MgSe6Zn5 [#156] by LDA → formation energy -0.75 eV/atom
normal spinel magnesium aluminum oxide by SevenNet-0 (machine-learned potential) → formation energy -3.01 eV/atom [expt.: formation enthalpy = -2299.1 kJ/mol (298.15 K, oxide melt solution calorimetry)]
TiMoSSe3 [P3m1] by LDA (remark: doubtful: it includes the strain energy of another functional's geometry) → formation energy -0.96 eV/atom
cubic perovskite calcium titanium oxide by GGA-PBEsol → formation energy -3.20 eV/atom [expt.: CaTiO3 (orthorhombic perovskite, Pnma): formation enthalpy = -1660.6 kJ/mol (298 K)]
Br2Cl2GaTl [#12] by rev-vdW-DF2 → formation energy -1.06 eV/atom
O6SnSr2Ti [#87] by r²SCAN (remark: doubtful: it includes the strain energy of another functional's geometry) → formation energy -3.00 eV/atom
Nb4OP2 [#187] by MACE-MPA-0 (machine-learned potential) → formation energy -0.82 eV/atom
AgCu2Sn [F-43m] by PET-OMat-S (machine-learned potential) → formation energy 0.12 eV/atom
SSeSn2 [#166] by GGA-PBE → formation energy -0.41 eV/atom
hafnium ditelluride [#227] by LAK (remark: doubtful: it includes the strain energy of another functional's geometry) → formation energy -0.79 eV/atom
wurtzite ZnSe [P63mc] by rSCAN (remark: doubtful: it includes the strain energy of another functional's geometry) → formation energy -0.83 eV/atom [expt.: ZnSe (F-43m): formation enthalpy = -163.18 kJ/mol]
BaO4PtSr [#107] by MACE-MPA-0 (machine-learned potential) → formation energy -1.95 eV/atom
Rb2CaCoF6 [P4/mmm] by PBE+U → formation energy -3.19 eV/atom
B20 AuBe by PBEsol+SOC → formation energy -0.23 eV/atom
GaIn6Sb7 [#160] by GGA-PBEsol (remark: doubtful: it includes the strain energy of another functional's geometry) → formation energy -0.06 eV/atom
Fe3NiB4 [Imm2] by GGA-PBEsol → formation energy -0.42 eV/atom
CsF7Ni2Rb2 [#139] by PBE+U → formation energy -2.67 eV/atom
Ge3Pb [#12] by LDA → formation energy 0.19 eV/atom
LiMgBO3 [C2/c] by GGA-PBEsol → formation energy -2.51 eV/atom
AsGa4Sb3 [#156] by GGA-PBEsol (remark: doubtful: it includes the strain energy of another functional's geometry) → formation energy -0.10 eV/atom
Co5GeLa3O14 [#1] by PBE+U → formation energy -2.26 eV/atom
AgCu2Al [F-43m] by GGA-PBE → formation energy -0.06 eV/atom
Sr3Ti2SnO9 [P-3m1] by GGA-PBE → formation energy -2.83 eV/atom
CrOPdSe [#8] by LDA → formation energy -0.76 eV/atom
HfS8Sn3 [#166] by PW91 → formation energy -0.70 eV/atom
HfO6Sc2Sr [#26] by r²SCAN (remark: doubtful: it includes the strain energy of another functional's geometry) → formation energy -3.64 eV/atom
Ga2SeTe [#156] by r²SCAN (remark: doubtful: it includes the strain energy of another functional's geometry) → formation energy -0.54 eV/atom
BNi6Sn2 [#189] by LDA → formation energy -0.23 eV/atom
InGaAlP3 [Cc] by LDA (remark: doubtful: it includes the strain energy of another functional's geometry) → formation energy -0.39 eV/atom
MoN2W [#194] by optB88-vdW → formation energy -0.46 eV/atom
zirconium diselenide [#14] by PET-OMat-S (machine-learned potential) (remark: doubtful: it includes the strain energy of another functional's geometry) → formation energy -1.23 eV/atom
BN4ScY2 [#139] by SevenNet-l3i5 (machine-learned potential) → formation energy -0.72 eV/atom